a learned potential, harmonic, on a structure that the potential relaxed and DFT didn't gives YNiIr3Pt in P-6m2, #187 (element: Y) a lowest zone-center optical phonon frequency (MLIP, imaginary shown as negative) of 33 cm-1, a maximum phonon frequency at Γ from a machine-learned interatomic potential (no NAC) of 262 cm-1, a lowest cell-doubling zone-boundary phonon frequency (MLIP, imaginary modes shown as negative) of 24 cm-1, a wavenumber of the largest imaginary mode from a machine-learned force field (written as negative, 0 if absent) of 0 cm-1, a phonon ω_max (MLIP) of 288 cm-1 and an average phonon frequency from a machine-learning interatomic potential of 139 cm-1. a learned potential, harmonic, on a structure that the potential relaxed and DFT didn't gives Sr2AuAs in Fm-3m, #225 (element: Sr) a lowest zone-center optical phonon frequency (MLIP, imaginary shown as negative) of 69 cm-1, a maximum phonon frequency at Γ from a machine-learned interatomic potential (no NAC) of 131 cm-1, a lowest cell-doubling zone-boundary phonon frequency (MLIP, imaginary modes shown as negative) of 42 cm-1, a wavenumber of the largest imaginary mode from a machine-learned force field (written as negative, 0 if absent) of 0 cm-1, a phonon ω_max (MLIP) of 177 cm-1 and an average phonon frequency from a machine-learning interatomic potential of 95 cm-1. a learned potential, harmonic, on a structure that the potential relaxed and DFT didn't predicts that Te7O12F4 in C2, #5 has a lowest zone-center optical phonon frequency (MLIP, imaginary shown as negative) of 22 cm-1, a maximum phonon frequency at Γ from a machine-learned interatomic potential (no NAC) of 825 cm-1, a lowest cell-doubling zone-boundary phonon frequency (MLIP, imaginary modes shown as negative) of -9 cm-1 and a phonon ω_max (MLIP) of 873 cm-1. PET-MAD, harmonic (on a structure that the potential relaxed and DFT didn't) gives NaPdTl2 in P4/mmm, #123 a lowest zone-center optical phonon frequency (MLIP, imaginary shown as negative) of 47 cm-1, a maximum phonon frequency at Γ from a machine-learned interatomic potential (no NAC) of 142 cm-1, a lowest cell-doubling zone-boundary phonon frequency (MLIP, imaginary modes shown as negative) of 14 cm-1, a wavenumber of the largest imaginary mode from a machine-learned force field (written as negative, 0 if absent) of 0 cm-1, a phonon ω_max (MLIP) of 176 cm-1 and an average phonon frequency from a machine-learning interatomic potential of 81 cm-1. a learned potential, harmonic, on a structure that the potential relaxed and DFT didn't gives LaRu2Ga2C in P4/mmm a lowest zone-center optical phonon frequency (MLIP, imaginary shown as negative) of 123 cm-1, a maximum phonon frequency at Γ from a machine-learned interatomic potential (no NAC) of 497 cm-1, a lowest cell-doubling zone-boundary phonon frequency (MLIP, imaginary modes shown as negative) of -92 cm-1, a wavenumber of the largest imaginary mode from a machine-learned force field (written as negative, 0 if absent) of -92 cm-1 and a phonon ω_max (MLIP) of 713 cm-1. a learned potential, harmonic, on a structure that the potential relaxed and DFT didn't gives CsAsF4 in P21, #4 a lowest zone-center optical phonon frequency (MLIP, imaginary shown as negative) of 21 cm-1, a maximum phonon frequency at Γ from a machine-learned interatomic potential (no NAC) of 658 cm-1, a lowest cell-doubling zone-boundary phonon frequency (MLIP, imaginary modes shown as negative) of -19 cm-1, a wavenumber of the largest imaginary mode from a machine-learned force field (written as negative, 0 if absent) of -19 cm-1 and a phonon ω_max (MLIP) of 679 cm-1. PET-MAD, harmonic (on a structure that the potential relaxed and DFT didn't) gives CsNa4PbSb in R3m, #160 a lowest zone-center optical phonon frequency (MLIP, imaginary shown as negative) of 19 cm-1, a maximum phonon frequency at Γ from a machine-learned interatomic potential (no NAC) of 173 cm-1, a lowest cell-doubling zone-boundary phonon frequency (MLIP, imaginary modes shown as negative) of -4 cm-1 and a phonon ω_max (MLIP) of 182 cm-1. a learned potential, harmonic, on a structure that the potential relaxed and DFT didn't predicts that La3Au3Sb4 in I-43d, #220 (element: Sb) has a lowest zone-center optical phonon frequency (MLIP, imaginary shown as negative) of 55 cm-1, a maximum phonon frequency at Γ from a machine-learned interatomic potential (no NAC) of 161 cm-1, a lowest cell-doubling zone-boundary phonon frequency (MLIP, imaginary modes shown as negative) of 43 cm-1, a wavenumber of the largest imaginary mode from a machine-learned force field (written as negative, 0 if absent) of 0 cm-1, a phonon ω_max (MLIP) of 164 cm-1 and an average phonon frequency from a machine-learning interatomic potential of 108 cm-1. a learned potential, harmonic, on a structure that the potential relaxed and DFT didn't gives K2Nb4O11 in R-3c, #167 a lowest zone-center optical phonon frequency (MLIP, imaginary shown as negative) of -145 cm-1, a maximum phonon frequency at Γ from a machine-learned interatomic potential (no NAC) of 907 cm-1, a lowest cell-doubling zone-boundary phonon frequency (MLIP, imaginary modes shown as negative) of -118 cm-1, a wavenumber of the largest imaginary mode from a machine-learned force field (written as negative, 0 if absent) of -145 cm-1 and a phonon ω_max (MLIP) of 928 cm-1. PET-MAD, harmonic (on a structure that the potential relaxed and DFT didn't) predicts that YBrCl4 in P21, #4 (element: Br) has a lowest zone-center optical phonon frequency (MLIP, imaginary shown as negative) of 17 cm-1, a maximum phonon frequency at Γ from a machine-learned interatomic potential (no NAC) of 334 cm-1, a lowest cell-doubling zone-boundary phonon frequency (MLIP, imaginary modes shown as negative) of 9 cm-1, a wavenumber of the largest imaginary mode from a machine-learned force field (written as negative, 0 if absent) of 0 cm-1, a phonon ω_max (MLIP) of 335 cm-1 and an average phonon frequency from a machine-learning interatomic potential of 156 cm-1. a learned potential, harmonic, on a structure that the potential relaxed and DFT didn't predicts that KLiCdO2 in Pnma, #62 has a lowest zone-center optical phonon frequency (MLIP, imaginary shown as negative) of 47 cm-1, a maximum phonon frequency at Γ from a machine-learned interatomic potential (no NAC) of 562 cm-1, a lowest cell-doubling zone-boundary phonon frequency (MLIP, imaginary modes shown as negative) of 3 cm-1, a wavenumber of the largest imaginary mode from a machine-learned force field (written as negative, 0 if absent) of 0 cm-1, a phonon ω_max (MLIP) of 614 cm-1 and an average phonon frequency from a machine-learning interatomic potential of 269 cm-1. PET-OMAD, harmonic, on a structure that the potential relaxed and DFT didn't gives SrCdSbH in P-3m1, #164 (element: Sr) a lowest zone-center optical phonon frequency (MLIP, imaginary shown as negative) of 55 cm-1, a maximum phonon frequency at Γ from a machine-learned interatomic potential (no NAC) of 1232 cm-1, a lowest cell-doubling zone-boundary phonon frequency (MLIP, imaginary modes shown as negative) of 16 cm-1, a wavenumber of the largest imaginary mode from a machine-learned force field (written as negative, 0 if absent) of 0 cm-1, a phonon ω_max (MLIP) of 1232 cm-1 and an average phonon frequency from a machine-learning interatomic potential of 271 cm-1. a learned potential, harmonic, on a structure that the potential relaxed and DFT didn't predicts that LiReO4 in Cmcm, #63 (element: Li) has a lowest zone-center optical phonon frequency (MLIP, imaginary shown as negative) of 74 cm-1, a maximum phonon frequency at Γ from a machine-learned interatomic potential (no NAC) of 1005 cm-1, a lowest cell-doubling zone-boundary phonon frequency (MLIP, imaginary modes shown as negative) of 50 cm-1, a wavenumber of the largest imaginary mode from a machine-learned force field (written as negative, 0 if absent) of 0 cm-1, a phonon ω_max (MLIP) of 1016 cm-1 and an average phonon frequency from a machine-learning interatomic potential of 391 cm-1. a learned potential, harmonic, on a structure that the potential relaxed and DFT didn't gives Pb4B5P5O24 in R3, #146 a lowest zone-center optical phonon frequency (MLIP, imaginary shown as negative) of 30 cm-1, a maximum phonon frequency at Γ from a machine-learned interatomic potential (no NAC) of 1335 cm-1, a lowest cell-doubling zone-boundary phonon frequency (MLIP, imaginary modes shown as negative) of 30 cm-1, a wavenumber of the largest imaginary mode from a machine-learned force field (written as negative, 0 if absent) of 0 cm-1, a phonon ω_max (MLIP) of 1336 cm-1 and an average phonon frequency from a machine-learning interatomic potential of 553 cm-1. a learned potential, harmonic, on a structure that the potential relaxed and DFT didn't gives ZrCoH3 in Cmcm, #63 (element: H) a lowest zone-center optical phonon frequency (MLIP, imaginary shown as negative) of 147 cm-1, a maximum phonon frequency at Γ from a machine-learned interatomic potential (no NAC) of 1493 cm-1, a lowest cell-doubling zone-boundary phonon frequency (MLIP, imaginary modes shown as negative) of 90 cm-1, a wavenumber of the largest imaginary mode from a machine-learned force field (written as negative, 0 if absent) of 0 cm-1, a phonon ω_max (MLIP) of 1502 cm-1 and an average phonon frequency from a machine-learning interatomic potential of 757 cm-1. a learned potential, harmonic, on a structure that the potential relaxed and DFT didn't predicts that Ba(SCN)2 in C2/m, #12 has a lowest zone-center optical phonon frequency (MLIP, imaginary shown as negative) of 61 cm-1, a maximum phonon frequency at Γ from a machine-learned interatomic potential (no NAC) of 2105 cm-1, a lowest cell-doubling zone-boundary phonon frequency (MLIP, imaginary modes shown as negative) of 29 cm-1, a wavenumber of the largest imaginary mode from a machine-learned force field (written as negative, 0 if absent) of 0 cm-1, a phonon ω_max (MLIP) of 2155 cm-1 and an average phonon frequency from a machine-learning interatomic potential of 440 cm-1.